DFT results

amorphous oxide of Ga and Zn in the atomic ratio 1:5, O atom (bonded to 1 Ga and 3 Zn; 3.66 Å from the defect) at interstitial H (charge +1; as a hydroxyl; nearest metals Zn at 2.3 Å, Zn at 2.4 Å, Zn at 2.4 Å, Ga at 2.6 Å and Zn at 3.1 Å) by r²SCAN (remark: such values missed their lab check; a learned potential made the glass; includes a lasting rearrangement of the glass) → ¹⁷O quadrupolar coupling constant C_Q 2.11 MHz, asymmetry parameter η of the electric field gradient tensor 0.83
Ti2AlC (space group P63/mmc), Cd on C's site by r²SCAN (remark: not checked against measurements) → Cd impurity formation energy, referenced to bulk Cd and diamond 8.29 eV